Relaxed structures from a DFT study of these cases:
- a 2-atom Fe cluster on TiN(111), with a full layer of F in the places of the next N
- a single Fe adatom on TiN(111), with a full layer of F in the places of the next N
- a 3-atom Fe cluster on TiN(111), with a full layer of F in the places of the next N
- a 4-atom Fe cluster on TiN(111), with a full layer of F in the places of the next N
- a 5-atom Fe cluster on TiN(111), with a full layer of F in the places of the next N
- a 6-atom Fe cluster on TiN(111), with a full layer of F in the places of the next N

They can include metastable forms and reference structures, such as a clean host or a free molecule. Learned potentials proposed many of the starting structures, and made any amorphous part.

A slab (F12FeN36O12Ti48, net moment 4.2 μB), relaxed in r2SCAN+rVV10 with the first 48 atoms held:
109
Lattice="10.3475 0 0 -5.1737 8.9612 0 0 0 27.9" pbc="T T F"
O 1.725 0 2
O 6.898 0 2
O -0.862 1.494 2
O 4.311 1.494 2
O 1.725 2.987 2
O 6.898 2.987 2
O -0.862 4.481 2
O 4.311 4.481 2
O -3.449 5.974 2
O 1.725 5.974 2
O -0.862 7.468 2
O 4.311 7.468 2
Ti 3.449 0 2.95
Ti 8.623 0 2.95
Ti 0.862 1.494 2.95
Ti 6.036 1.494 2.95
Ti -1.725 2.987 2.95
Ti 3.449 2.987 2.95
Ti 0.862 4.481 2.95
Ti 6.036 4.481 2.95
Ti -1.725 5.974 2.95
Ti 3.449 5.974 2.95
Ti -4.312 7.468 2.95
Ti 0.862 7.468 2.95
N 0 0 4.17
N 5.174 0 4.17
N 2.587 1.494 4.17
N 7.761 1.494 4.17
N 0 2.987 4.17
N 5.174 2.987 4.17
N -2.587 4.481 4.17
N 2.587 4.481 4.17
N 0 5.974 4.17
N 5.174 5.974 4.17
N -2.587 7.468 4.17
N 2.587 7.468 4.17
Ti 1.725 0 5.389
Ti 6.898 0 5.389
Ti -0.862 1.494 5.389
Ti 4.311 1.494 5.389
Ti 1.725 2.987 5.389
Ti 6.898 2.987 5.389
Ti -0.862 4.481 5.389
Ti 4.311 4.481 5.389
Ti -3.449 5.974 5.389
Ti 1.725 5.974 5.389
Ti -0.862 7.468 5.389
Ti 4.311 7.468 5.389
N 3.448 0.004 6.625
N 8.623 -0.001 6.62
N 0.866 1.494 6.625
N 6.038 1.498 6.632
N -1.726 2.99 6.625
N 3.449 2.989 6.62
N 0.864 4.484 6.631
N 6.041 4.482 6.626
N -1.724 5.975 6.62
N 3.447 5.979 6.624
N -4.309 7.471 6.632
N 0.868 7.468 6.626
Ti 10.338 0.004 7.871
Ti 2.593 1.503 7.87
Ti 7.77 1.488 7.87
Ti -0.006 2.979 7.871
Ti 5.164 2.996 7.873
Ti -2.58 4.49 7.871
Ti 2.596 4.481 7.872
Ti -0.005 5.981 7.872
Ti 5.17 5.971 7.869
Ti -2.574 7.465 7.873
Ti 2.593 7.477 7.871
Ti -0.003 8.958 7.87
N -0.861 1.498 9.04
N 4.312 4.474 9.042
N -0.87 7.466 9.043
N 1.731 0.007 9.108
N 4.302 1.498 9.085
N 1.733 2.984 9.09
N 6.903 2.996 9.107
N -0.87 4.485 9.085
N -3.44 5.969 9.089
N 1.732 5.986 9.119
N 4.3 7.472 9.096
N 1.734 8.954 9.1
Ti 8.657 0.053 10.162
Ti 0.822 1.511 10.174
Ti 6.021 1.482 10.171
Ti -1.686 2.964 10.173
Ti 3.469 3.014 10.173
Ti 0.848 4.464 10.171
Ti 5.995 4.501 10.176
Ti 3.503 5.928 10.165
Ti -1.704 6 10.173
Ti 0.795 7.487 10.165
Ti 6.028 7.452 10.171
Ti -1.685 8.94 10.175
F 2.587 1.496 11.377
F 7.753 1.498 11.431
F 5.187 2.982 11.431
F -2.585 4.483 11.376
F 2.576 4.494 11.428
F 0.02 5.972 11.437
F -2.598 7.475 11.425
F -5.165 8.958 11.437
F 5.188 0.011 11.472
F 0.009 2.999 11.462
F 5.178 5.99 11.473
F 2.593 7.478 11.486
Fe 2.649 7.597 13.591

A slab (F12FeN36O12Ti48, net moment 4.4 μB), relaxed in r2SCAN+rVV10 with the first 48 atoms held:
109
Lattice="10.3475 0 0 -5.1737 8.9612 0 0 0 27.9" pbc="T T F"
O 1.725 0 2
O 6.898 0 2
O -0.862 1.494 2
O 4.311 1.494 2
O 1.725 2.987 2
O 6.898 2.987 2
O -0.862 4.481 2
O 4.311 4.481 2
O -3.449 5.974 2
O 1.725 5.974 2
O -0.862 7.468 2
O 4.311 7.468 2
Ti 3.449 0 2.95
Ti 8.623 0 2.95
Ti 0.862 1.494 2.95
Ti 6.036 1.494 2.95
Ti -1.725 2.987 2.95
Ti 3.449 2.987 2.95
Ti 0.862 4.481 2.95
Ti 6.036 4.481 2.95
Ti -1.725 5.974 2.95
Ti 3.449 5.974 2.95
Ti -4.312 7.468 2.95
Ti 0.862 7.468 2.95
N 0 0 4.17
N 5.174 0 4.17
N 2.587 1.494 4.17
N 7.761 1.494 4.17
N 0 2.987 4.17
N 5.174 2.987 4.17
N -2.587 4.481 4.17
N 2.587 4.481 4.17
N 0 5.974 4.17
N 5.174 5.974 4.17
N -2.587 7.468 4.17
N 2.587 7.468 4.17
Ti 1.725 0 5.389
Ti 6.898 0 5.389
Ti -0.862 1.494 5.389
Ti 4.311 1.494 5.389
Ti 1.725 2.987 5.389
Ti 6.898 2.987 5.389
Ti -0.862 4.481 5.389
Ti 4.311 4.481 5.389
Ti -3.449 5.974 5.389
Ti 1.725 5.974 5.389
Ti -0.862 7.468 5.389
Ti 4.311 7.468 5.389
N 3.449 0.002 6.626
N 8.625 0.002 6.622
N 0.865 1.496 6.625
N 6.037 1.496 6.625
N -1.723 2.989 6.625
N 3.45 2.989 6.622
N 0.864 4.484 6.625
N 6.037 4.482 6.622
N -1.722 5.976 6.622
N 3.449 5.977 6.625
N -4.311 7.472 6.625
N 0.863 7.468 6.625
Ti -0.001 0.004 7.872
Ti 5.175 0.001 7.873
Ti 2.59 1.499 7.874
Ti 7.762 1.492 7.869
Ti 0.002 2.988 7.873
Ti 5.172 2.989 7.868
Ti -2.584 4.486 7.869
Ti 2.589 4.479 7.871
Ti -0.002 5.976 7.873
Ti 5.175 5.976 7.869
Ti -2.585 7.466 7.872
Ti 2.587 7.472 7.872
N 1.724 0.003 9.094
N -0.86 1.491 9.078
N 4.31 1.497 9.087
N 1.733 2.987 9.081
N 6.898 2.989 9.092
N -0.861 4.485 9.087
N 4.307 4.48 9.074
N -3.445 5.981 9.069
N 1.724 5.976 9.094
N -0.864 7.462 9.084
N 4.309 7.475 9.087
N 1.728 8.959 9.073
Ti 6.027 4.509 10.135
Ti 8.617 0.008 10.172
Ti 0.86 1.508 10.172
Ti 6.039 1.473 10.157
Ti -1.708 2.98 10.158
Ti 3.446 2.994 10.172
Ti 0.865 4.469 10.172
Ti -1.731 5.978 10.172
Ti 3.458 5.973 10.17
Ti 0.857 7.481 10.171
Ti 6.036 7.457 10.17
Ti -1.715 8.957 10.171
F 0.003 0.002 11.419
F 5.177 0.012 11.443
F 2.594 1.497 11.424
F -0.007 2.992 11.443
F 2.593 4.486 11.433
F -0.001 5.974 11.42
F 5.184 5.96 11.448
F -2.588 7.469 11.432
F 2.589 7.469 11.422
F 7.745 1.527 11.455
F 5.244 3.012 11.5
F 7.711 4.437 11.498
Fe 6.601 3.449 13.331

A slab (F12FeN36O12Ti48, net moment 0.7 μB), relaxed in r2SCAN+rVV10 with the first 48 atoms held:
109
Lattice="10.3475 0 0 -5.1737 8.9612 0 0 0 27.9" pbc="T T F"
O 1.725 0 2
O 6.898 0 2
O -0.862 1.494 2
O 4.311 1.494 2
O 1.725 2.987 2
O 6.898 2.987 2
O -0.862 4.481 2
O 4.311 4.481 2
O -3.449 5.974 2
O 1.725 5.974 2
O -0.862 7.468 2
O 4.311 7.468 2
Ti 3.449 0 2.95
Ti 8.623 0 2.95
Ti 0.862 1.494 2.95
Ti 6.036 1.494 2.95
Ti -1.725 2.987 2.95
Ti 3.449 2.987 2.95
Ti 0.862 4.481 2.95
Ti 6.036 4.481 2.95
Ti -1.725 5.974 2.95
Ti 3.449 5.974 2.95
Ti -4.312 7.468 2.95
Ti 0.862 7.468 2.95
N 0 0 4.17
N 5.174 0 4.17
N 2.587 1.494 4.17
N 7.761 1.494 4.17
N 0 2.987 4.17
N 5.174 2.987 4.17
N -2.587 4.481 4.17
N 2.587 4.481 4.17
N 0 5.974 4.17
N 5.174 5.974 4.17
N -2.587 7.468 4.17
N 2.587 7.468 4.17
Ti 1.725 0 5.389
Ti 6.898 0 5.389
Ti -0.862 1.494 5.389
Ti 4.311 1.494 5.389
Ti 1.725 2.987 5.389
Ti 6.898 2.987 5.389
Ti -0.862 4.481 5.389
Ti 4.311 4.481 5.389
Ti -3.449 5.974 5.389
Ti 1.725 5.974 5.389
Ti -0.862 7.468 5.389
Ti 4.311 7.468 5.389
N 3.456 0.003 6.624
N 0.871 1.486 6.626
N 6.04 1.5 6.629
N -1.715 2.988 6.614
N 3.444 2.983 6.628
N 0.867 4.475 6.63
N 6.032 4.49 6.614
N -1.724 5.975 6.617
N 3.438 5.978 6.626
N 0.861 7.475 6.624
N 6.028 7.469 6.63
N 3.447 8.955 6.628
Ti 7.747 4.457 7.838
Ti 0.024 5.979 7.85
Ti -2.595 7.491 7.85
Ti 5.189 0.027 7.865
Ti 10.337 0.002 7.887
Ti 2.592 1.475 7.872
Ti 7.786 1.502 7.858
Ti 0.011 2.97 7.869
Ti 5.168 3.013 7.858
Ti 2.594 4.472 7.887
Ti 5.154 5.975 7.869
Ti 2.568 7.463 7.872
N -0.847 1.491 9.044
N 4.301 4.493 9.044
N -0.858 7.476 9.007
N 1.742 0.012 9.103
N 4.293 1.45 9.122
N 1.709 3.026 9.128
N 6.903 2.996 9.058
N -0.855 4.456 9.061
N 1.726 5.995 9.103
N 6.874 5.968 9.061
N 4.353 7.474 9.128
N 1.696 8.924 9.122
Ti -1.736 5.954 10.083
Ti 8.618 0.041 10.155
Ti 0.842 1.502 10.169
Ti 6.055 1.526 10.153
Ti 8.637 2.939 10.155
Ti 3.486 3.004 10.155
Ti 5.988 4.469 10.155
Ti 3.467 5.961 10.169
Ti 0.827 4.589 10.269
Ti 0.737 7.381 10.308
Ti -4.2 7.492 10.269
Ti -1.737 8.81 10.308
F 7.705 4.385 11.343
F 10.309 0.018 11.422
F 2.602 1.534 11.366
F 7.77 1.501 11.433
F -0.005 3.01 11.43
F 5.175 2.999 11.433
F 2.621 4.456 11.423
F 5.196 5.981 11.431
F 2.614 7.501 11.366
F 5.284 0.191 11.489
F 0.51 6.021 11.997
Fe -1.164 6.945 12.013
F -2.801 7.934 11.998

A slab (F12FeN36O12Ti48, net moment 2.5 μB), relaxed in r2SCAN+rVV10 with the first 48 atoms held:
109
Lattice="10.3475 0 0 -5.1737 8.9612 0 0 0 27.9" pbc="T T F"
O 1.725 0 2
O 6.898 0 2
O -0.862 1.494 2
O 4.311 1.494 2
O 1.725 2.987 2
O 6.898 2.987 2
O -0.862 4.481 2
O 4.311 4.481 2
O -3.449 5.974 2
O 1.725 5.974 2
O -0.862 7.468 2
O 4.311 7.468 2
Ti 3.449 0 2.95
Ti 8.623 0 2.95
Ti 0.862 1.494 2.95
Ti 6.036 1.494 2.95
Ti -1.725 2.987 2.95
Ti 3.449 2.987 2.95
Ti 0.862 4.481 2.95
Ti 6.036 4.481 2.95
Ti -1.725 5.974 2.95
Ti 3.449 5.974 2.95
Ti -4.312 7.468 2.95
Ti 0.862 7.468 2.95
N 0 0 4.17
N 5.174 0 4.17
N 2.587 1.494 4.17
N 7.761 1.494 4.17
N 0 2.987 4.17
N 5.174 2.987 4.17
N -2.587 4.481 4.17
N 2.587 4.481 4.17
N 0 5.974 4.17
N 5.174 5.974 4.17
N -2.587 7.468 4.17
N 2.587 7.468 4.17
Ti 1.725 0 5.389
Ti 6.898 0 5.389
Ti -0.862 1.494 5.389
Ti 4.311 1.494 5.389
Ti 1.725 2.987 5.389
Ti 6.898 2.987 5.389
Ti -0.862 4.481 5.389
Ti 4.311 4.481 5.389
Ti -3.449 5.974 5.389
Ti 1.725 5.974 5.389
Ti -0.862 7.468 5.389
Ti 4.311 7.468 5.389
N 3.446 0 6.631
N 8.609 0.001 6.619
N 0.868 1.496 6.622
N 6.034 1.492 6.628
N -1.721 2.984 6.613
N 3.457 2.966 6.622
N 0.861 4.484 6.619
N 6.034 4.479 6.62
N -1.717 5.996 6.622
N 3.453 5.978 6.613
N -4.305 7.466 6.622
N 0.86 7.471 6.629
Ti 10.335 -0.001 7.806
Ti -2.573 4.493 7.799
Ti 2.599 4.469 7.799
Ti 5.161 0.002 7.852
Ti 2.589 1.479 7.904
Ti 7.769 1.502 7.872
Ti -0.001 2.992 7.877
Ti 5.181 2.991 7.881
Ti 0.007 5.97 7.881
Ti 5.172 5.971 7.878
Ti -2.586 7.484 7.903
Ti 2.596 7.459 7.872
N -0.849 4.485 9.044
N 4.325 4.478 9.047
N 1.761 0 9.12
N 6.903 0.001 9.081
N 4.299 1.478 9.137
N 9.469 1.502 9.055
N 1.725 2.978 9.061
N 6.895 2.972 9.076
N -3.449 5.986 9.061
N 1.722 5.99 9.077
N -0.875 7.484 9.138
N 4.296 7.462 9.053
Ti 0.813 1.459 10.148
Ti -1.735 3.04 10.142
Ti 0.899 4.477 10.142
Ti 6.076 4.485 10.142
Ti 3.439 5.928 10.141
Ti 5.985 7.505 10.148
Ti 3.436 3.04 10.156
Ti -1.739 5.917 10.156
Ti 3.499 8.96 10.167
Ti 6.003 1.408 10.265
Ti 0.831 7.556 10.264
Ti 3.547 0.001 10.427
F 7.87 1.571 11.39
F 2.456 1.678 11.358
F -0.006 3.002 11.371
F 5.185 3.063 11.392
F 2.58 4.498 11.435
F 7.754 4.465 11.441
F 0.01 5.9 11.392
F 5.168 5.96 11.371
F -2.717 7.286 11.355
F 2.696 7.392 11.395
F 0.004 0.002 11.461
Fe 5.476 0 12.212
F 3.669 0.001 12.562

A slab (F12FeN36O12Ti48, net moment 0.8 μB), relaxed in RPBE with the first 48 atoms held:
109
Lattice="10.3475 0 0 -5.1737 8.9612 0 0 0 27.9" pbc="T T F"
O 1.725 0 2
O 6.898 0 2
O -0.862 1.494 2
O 4.311 1.494 2
O 1.725 2.987 2
O 6.898 2.987 2
O -0.862 4.481 2
O 4.311 4.481 2
O -3.449 5.974 2
O 1.725 5.974 2
O -0.862 7.468 2
O 4.311 7.468 2
Ti 3.449 0 2.95
Ti 8.623 0 2.95
Ti 0.862 1.494 2.95
Ti 6.036 1.494 2.95
Ti -1.725 2.987 2.95
Ti 3.449 2.987 2.95
Ti 0.862 4.481 2.95
Ti 6.036 4.481 2.95
Ti -1.725 5.974 2.95
Ti 3.449 5.974 2.95
Ti -4.312 7.468 2.95
Ti 0.862 7.468 2.95
N 0 0 4.17
N 5.174 0 4.17
N 2.587 1.494 4.17
N 7.761 1.494 4.17
N 0 2.987 4.17
N 5.174 2.987 4.17
N -2.587 4.481 4.17
N 2.587 4.481 4.17
N 0 5.974 4.17
N 5.174 5.974 4.17
N -2.587 7.468 4.17
N 2.587 7.468 4.17
Ti 1.725 0 5.389
Ti 6.898 0 5.389
Ti -0.862 1.494 5.389
Ti 4.311 1.494 5.389
Ti 1.725 2.987 5.389
Ti 6.898 2.987 5.389
Ti -0.862 4.481 5.389
Ti 4.311 4.481 5.389
Ti -3.449 5.974 5.389
Ti 1.725 5.974 5.389
Ti -0.862 7.468 5.389
Ti 4.311 7.468 5.389
N -1.716 2.988 6.648
N 6.032 4.489 6.649
N 3.455 0.003 6.659
N 0.871 1.486 6.659
N 6.04 1.5 6.663
N 3.445 2.984 6.663
N 0.867 4.475 6.663
N -1.723 5.976 6.651
N 3.438 5.978 6.659
N 0.862 7.474 6.659
N 6.028 7.469 6.663
N 3.448 8.956 6.663
Ti 5.188 0.024 7.917
Ti 10.339 0.002 7.933
Ti 2.593 1.477 7.928
Ti 7.783 1.502 7.908
Ti 0.011 2.969 7.92
Ti 5.17 3.011 7.908
Ti 2.593 4.475 7.933
Ti 7.75 4.462 7.891
Ti 0.024 5.976 7.903
Ti 5.152 5.975 7.92
Ti -2.597 7.489 7.903
Ti 2.57 7.465 7.928
N -0.849 1.492 9.121
N 6.902 2.993 9.138
N -0.849 4.457 9.137
N 4.304 4.492 9.121
N 6.871 5.974 9.137
N -0.86 7.473 9.092
N 1.746 0.009 9.184
N 4.295 1.453 9.201
N 1.712 3.022 9.202
N 1.722 5.997 9.184
N 4.348 7.474 9.202
N 1.697 8.927 9.201
Ti -1.735 5.956 10.181
Ti 8.621 0.041 10.251
Ti 0.843 1.498 10.264
Ti 6.049 1.516 10.256
Ti 8.636 2.95 10.252
Ti 3.485 3.006 10.251
Ti 5.997 4.473 10.252
Ti 3.462 5.96 10.264
Ti 0.838 4.568 10.351
Ti 0.739 7.395 10.406
Ti -4.223 7.49 10.351
Ti -1.726 8.818 10.406
F 2.599 1.551 11.518
F 7.708 4.39 11.504
F 2.63 7.506 11.518
F 10.301 0.027 11.572
F 7.783 1.507 11.578
F -0.005 3.009 11.579
F 5.174 3.013 11.578
F 2.633 4.454 11.572
F 5.195 5.981 11.579
F 5.298 0.216 11.662
Fe -1.181 6.915 12.112
F 0.506 6.008 12.151
F -2.811 7.923 12.152

A slab (F12Fe2N36O12Ti48, net moment 7 μB), relaxed in r2SCAN+rVV10 with the first 48 atoms held:
110
Lattice="10.3475 0 0 -5.1737 8.9612 0 0 0 27.9" pbc="T T F"
O 1.725 0 2
O 6.898 0 2
O -0.862 1.494 2
O 4.311 1.494 2
O 1.725 2.987 2
O 6.898 2.987 2
O -0.862 4.481 2
O 4.311 4.481 2
O -3.449 5.974 2
O 1.725 5.974 2
O -0.862 7.468 2
O 4.311 7.468 2
Ti 3.449 0 2.95
Ti 8.623 0 2.95
Ti 0.862 1.494 2.95
Ti 6.036 1.494 2.95
Ti -1.725 2.987 2.95
Ti 3.449 2.987 2.95
Ti 0.862 4.481 2.95
Ti 6.036 4.481 2.95
Ti -1.725 5.974 2.95
Ti 3.449 5.974 2.95
Ti -4.312 7.468 2.95
Ti 0.862 7.468 2.95
N 0 0 4.17
N 5.174 0 4.17
N 2.587 1.494 4.17
N 7.761 1.494 4.17
N 0 2.987 4.17
N 5.174 2.987 4.17
N -2.587 4.481 4.17
N 2.587 4.481 4.17
N 0 5.974 4.17
N 5.174 5.974 4.17
N -2.587 7.468 4.17
N 2.587 7.468 4.17
Ti 1.725 0 5.389
Ti 6.898 0 5.389
Ti -0.862 1.494 5.389
Ti 4.311 1.494 5.389
Ti 1.725 2.987 5.389
Ti 6.898 2.987 5.389
Ti -0.862 4.481 5.389
Ti 4.311 4.481 5.389
Ti -3.449 5.974 5.389
Ti 1.725 5.974 5.389
Ti -0.862 7.468 5.389
Ti 4.311 7.468 5.389
N 8.627 -0.001 6.625
N 0.86 1.487 6.626
N 6.034 1.496 6.624
N 3.454 2.986 6.624
N 8.621 2.987 6.636
N 0.861 4.483 6.623
N 6.034 4.479 6.626
N -1.722 5.974 6.625
N 3.449 5.973 6.636
N -4.314 7.471 6.626
N 0.859 7.464 6.624
N -1.725 8.96 6.636
Ti 5.182 0.001 7.872
Ti 2.582 1.501 7.872
Ti 7.753 1.484 7.869
Ti 0.012 2.985 7.865
Ti 5.177 2.987 7.868
Ti 2.58 4.472 7.872
Ti 7.753 4.491 7.876
Ti 0.001 5.971 7.87
Ti 5.182 5.979 7.878
Ti -2.595 7.459 7.872
Ti 2.58 7.474 7.868
Ti 5.172 8.958 7.874
N 1.733 2.997 9.005
N 6.898 5.972 9.018
N 1.712 8.959 9.003
N 1.704 0.002 9.115
N 4.332 1.504 9.112
N 9.485 1.471 9.116
N 6.885 2.987 9.11
N -0.854 4.499 9.1
N 4.32 4.465 9.105
N 1.705 5.965 9.109
N -0.851 7.457 9.108
N 4.317 7.482 9.125
Ti 3.446 0.002 10.173
Ti 6.076 1.433 10.189
Ti 0.91 1.578 10.166
Ti -1.716 3.004 10.156
Ti 3.382 2.976 10.18
Ti 0.892 4.414 10.184
Ti 6.072 4.538 10.184
Ti -1.796 5.978 10.183
Ti 3.447 5.954 10.163
Ti -4.262 7.396 10.182
Ti 0.89 7.521 10.177
Ti 3.358 8.952 10.162
F 5.181 2.981 11.368
F 0.001 5.971 11.37
F -0.016 0.1 11.456
F 2.586 1.474 11.472
F -0.04 2.945 11.514
F -2.568 4.453 11.47
F 2.6 4.495 11.471
F 5.139 5.976 11.473
F -2.578 7.49 11.473
F -0.025 8.953 11.473
F 7.889 1.554 11.569
F 2.54 7.326 11.618
Fe 9.162 0.786 13.174
Fe 2.934 7.884 13.553

A slab (F12Fe2N36O12Ti48, net moment 7.1 μB), relaxed in r2SCAN+rVV10 with the first 48 atoms held:
110
Lattice="10.3475 0 0 -5.1737 8.9612 0 0 0 27.9" pbc="T T F"
O 1.725 0 2
O 6.898 0 2
O -0.862 1.494 2
O 4.311 1.494 2
O 1.725 2.987 2
O 6.898 2.987 2
O -0.862 4.481 2
O 4.311 4.481 2
O -3.449 5.974 2
O 1.725 5.974 2
O -0.862 7.468 2
O 4.311 7.468 2
Ti 3.449 0 2.95
Ti 8.623 0 2.95
Ti 0.862 1.494 2.95
Ti 6.036 1.494 2.95
Ti -1.725 2.987 2.95
Ti 3.449 2.987 2.95
Ti 0.862 4.481 2.95
Ti 6.036 4.481 2.95
Ti -1.725 5.974 2.95
Ti 3.449 5.974 2.95
Ti -4.312 7.468 2.95
Ti 0.862 7.468 2.95
N 0 0 4.17
N 5.174 0 4.17
N 2.587 1.494 4.17
N 7.761 1.494 4.17
N 0 2.987 4.17
N 5.174 2.987 4.17
N -2.587 4.481 4.17
N 2.587 4.481 4.17
N 0 5.974 4.17
N 5.174 5.974 4.17
N -2.587 7.468 4.17
N 2.587 7.468 4.17
Ti 1.725 0 5.389
Ti 6.898 0 5.389
Ti -0.862 1.494 5.389
Ti 4.311 1.494 5.389
Ti 1.725 2.987 5.389
Ti 6.898 2.987 5.389
Ti -0.862 4.481 5.389
Ti 4.311 4.481 5.389
Ti -3.449 5.974 5.389
Ti 1.725 5.974 5.389
Ti -0.862 7.468 5.389
Ti 4.311 7.468 5.389
N 3.45 -0.001 6.637
N 8.628 0.002 6.627
N 0.86 1.489 6.626
N 6.035 1.496 6.625
N -1.726 2.988 6.637
N 3.453 2.986 6.623
N 0.859 4.483 6.623
N 6.036 4.478 6.624
N -1.722 5.975 6.625
N 3.45 5.976 6.633
N -4.313 7.473 6.627
N 0.861 7.466 6.624
Ti -0.001 0 7.874
Ti 5.185 0 7.873
Ti 2.58 1.501 7.872
Ti 7.757 1.485 7.872
Ti 0.01 2.985 7.871
Ti 5.174 2.99 7.869
Ti -2.592 4.491 7.873
Ti 2.581 4.471 7.863
Ti 0.002 5.976 7.869
Ti 5.187 5.977 7.871
Ti -2.592 7.46 7.872
Ti 2.583 7.481 7.871
N 6.891 0.001 9.011
N 1.732 2.999 9.001
N -3.445 5.968 9.011
N 4.32 1.508 9.111
N 9.491 1.473 9.12
N 6.882 2.994 9.111
N -0.854 4.496 9.111
N 4.322 4.46 9.095
N 1.702 5.973 9.096
N -0.848 7.457 9.11
N 4.322 7.486 9.13
N -3.47 8.956 9.12
Ti 3.435 5.949 10.125
Ti 8.527 0.011 10.177
Ti 6.075 1.435 10.186
Ti 0.914 1.585 10.165
Ti 3.38 2.989 10.181
Ti 8.622 2.987 10.173
Ti 0.898 4.421 10.181
Ti 6.069 4.537 10.183
Ti -1.796 5.979 10.186
Ti -4.254 7.39 10.177
Ti 0.894 7.524 10.183
Ti -1.723 8.96 10.173
F 5.17 2.996 11.369
F 0.009 5.975 11.368
F 0.044 0.077 11.478
F 2.588 1.477 11.476
F 7.781 1.514 11.48
F -0.015 2.979 11.477
F 2.616 4.531 11.491
F 7.769 4.46 11.469
F -2.579 7.496 11.48
F -0.023 8.959 11.47
F 5.053 5.978 11.571
F 2.651 7.366 11.567
Fe 3.956 6.833 13.28
Fe 5.025 8.707 13.509

A slab (F12Fe2N36O12Ti48, net moment 6.7 μB), relaxed in r2SCAN+rVV10 with the first 48 atoms held:
110
Lattice="10.3475 0 0 -5.1737 8.9612 0 0 0 27.9" pbc="T T F"
O 1.725 0 2
O 6.898 0 2
O -0.862 1.494 2
O 4.311 1.494 2
O 1.725 2.987 2
O 6.898 2.987 2
O -0.862 4.481 2
O 4.311 4.481 2
O -3.449 5.974 2
O 1.725 5.974 2
O -0.862 7.468 2
O 4.311 7.468 2
Ti 3.449 0 2.95
Ti 8.623 0 2.95
Ti 0.862 1.494 2.95
Ti 6.036 1.494 2.95
Ti -1.725 2.987 2.95
Ti 3.449 2.987 2.95
Ti 0.862 4.481 2.95
Ti 6.036 4.481 2.95
Ti -1.725 5.974 2.95
Ti 3.449 5.974 2.95
Ti -4.312 7.468 2.95
Ti 0.862 7.468 2.95
N 0 0 4.17
N 5.174 0 4.17
N 2.587 1.494 4.17
N 7.761 1.494 4.17
N 0 2.987 4.17
N 5.174 2.987 4.17
N -2.587 4.481 4.17
N 2.587 4.481 4.17
N 0 5.974 4.17
N 5.174 5.974 4.17
N -2.587 7.468 4.17
N 2.587 7.468 4.17
Ti 1.725 0 5.389
Ti 6.898 0 5.389
Ti -0.862 1.494 5.389
Ti 4.311 1.494 5.389
Ti 1.725 2.987 5.389
Ti 6.898 2.987 5.389
Ti -0.862 4.481 5.389
Ti 4.311 4.481 5.389
Ti -3.449 5.974 5.389
Ti 1.725 5.974 5.389
Ti -0.862 7.468 5.389
Ti 4.311 7.468 5.389
N 8.622 0.003 6.624
N 0.862 1.492 6.636
N 6.038 1.494 6.626
N 3.447 2.99 6.625
N 8.62 2.982 6.626
N 0.866 4.479 6.625
N 6.037 4.479 6.636
N -1.728 5.975 6.624
N 3.448 5.97 6.625
N -4.306 7.468 6.625
N 0.862 7.468 6.635
N -1.727 8.959 6.627
Ti 5.167 0.01 7.877
Ti 2.598 1.496 7.875
Ti 7.76 1.49 7.871
Ti -0.007 2.992 7.873
Ti 5.165 2.98 7.876
Ti -2.576 4.479 7.875
Ti 2.587 4.481 7.871
Ti -0.007 5.963 7.867
Ti 5.17 5.983 7.871
Ti -2.582 7.467 7.872
Ti 2.599 7.467 7.869
Ti 5.168 8.951 7.875
N 4.311 1.493 9.028
N -0.873 4.478 9.016
N 4.318 7.477 9.015
N 6.905 0.012 9.103
N 9.467 1.483 9.107
N 1.731 3.002 9.111
N 6.906 2.975 9.106
N 4.296 4.48 9.106
N -3.43 5.983 9.109
N 1.733 5.96 9.109
N -0.878 7.469 9.098
N -3.443 8.949 9.106
Ti 0.852 7.476 10.147
Ti 3.477 0.052 10.182
Ti 0.859 1.492 10.174
Ti 5.975 1.498 10.183
Ti 3.489 2.923 10.182
Ti -1.689 3.035 10.182
Ti 0.779 4.472 10.161
Ti 6.034 4.481 10.173
Ti -1.687 5.923 10.186
Ti 3.503 6.036 10.154
Ti 5.975 7.463 10.181
Ti 3.481 8.908 10.185
F 7.761 1.485 11.372
F -2.58 7.463 11.371
F 0.009 0.013 11.46
F 2.567 1.495 11.461
F 0.016 2.977 11.465
F 5.181 3.006 11.464
F 7.744 4.48 11.456
F 2.556 4.554 11.456
F 5.17 5.955 11.467
F 2.518 7.367 11.547
F 0.019 8.927 11.461
F 0.107 5.997 11.561
Fe 1.746 5.861 13.083
Fe 1.746 5.58 15.163
